First-principles data

Within r2SCAN, an O atom (bonded to 1 In and 2 Ga; 3.06 Å from the defect) at interstitial H (charge -1; as H on metal; nearest metals Ga at 1.6 Å, In at 2.3 Å, Zn at 2.7 Å, Ga at 3.0 Å and Ga at 3.0 Å) in low-density amorphous InGaZnO₄ (4.75 g/cm³) (remark: not checked against measurements; a learned potential made the glass; usually not the lowest form at this charge; includes a lasting rearrangement of the glass; without the cell's charged background, about 0.2 eV higher per unit of positive charge; with the core hole its sign may differ) is found to have an O 1s XPS binding energy shift (initial-state approximation) referenced to the mean of all O sites in the defect-free film of 0.49 eV and an O 1s binding energy shift without final-state effects, relative to the same atom in the absence of the defect of -0.16 eV.
Fe on Si's site in alpha-quartz SiO2 (space group P3221) (charge -1, spin 5/2, about C2 symmetry, nucleus: Si with 4 O at 1.58 to 1.63 Å, 3.14 Å from the atom with the most spin, mean of 2 alike) was studied in r2SCAN on HSE06 geometries (remark: the isotropic part lacks core polarization), where its ²⁹Si a_iso equals -6.07 MHz and its ²⁹Si anisotropic hyperfine parameter b (with A∥ = a + 2b) equals -0.74 MHz.